Computed values

Task: estimate the r2SCAN ΔSCF on r2SCAN+rVV10 geometries result for an F atom (bonded to Si of the surface; one of 2 alike) of reacted F2 (split into 2 × F (on Si)) on adsorbate-free β-Si3N4(0001) (coverage = 0.67/nm2) (remark: its lab check passed, but had no case like this; the surface is metastable, as it has a lower form; other products may be lower).
Answer: F 1s BE (vs. E_vac of the adsorbate-free surface, one-point calibration to experiment) 691.13 eV

Q: What does r2SCAN ΔSCF on r2SCAN+rVV10 geometries give for a surface F atom (bonded to Hf; 1.8 Å below the adsorbate-free surface's top heavy atom) beside intact adsorbed EtSH on F-terminated amorphous HfO2 (6.7 F nm⁻²) (coverage = 0.84/nm2) (remark: its lab check passed, but had no case like this; one small patch, and a learned potential made the glass; the surface is metastable, as it has a lower form)?
A: The F 1s BE (vs. E_vac of the adsorbate-free surface, one-point calibration to experiment) is 690.28 eV.

Task: estimate the PBEsol ΔSCF on r2SCAN+rVV10 geometries result for an F atom (bonded to 2 Ti of the surface) of reacted F2 (split into 2 × F (on Ti)) on chlorinated rutile TiO2(110), with 2.6 terminal Cl and 2.6 bridging Cl per nm² (coverage = 0.87/nm2) (remark: its lab check passed, but had no case like this; other products may be lower).
Answer: F 1s BE (vs. E_vac of the adsorbate-free surface, one-point calibration to experiment) 690.93 eV

Task: estimate the r2SCAN ΔSCF on r2SCAN+rVV10 geometries result for an F atom (bonded to Si of the surface; one of 2 alike) of reacted XeF2 (split into Xe (with no bond to the surface) and 2 × F (on Si)) on Si(100)-(2×1) with one NH2 and one H coadsorbed on each dimer in a non-alternating arrangement along the row (coverage = 0.85/nm2) (remark: its lab check passed, but had no case like this; other products may be lower).
Answer: F 1s BE (vs. E_vac of the adsorbate-free surface, one-point calibration to experiment) 689.89 eV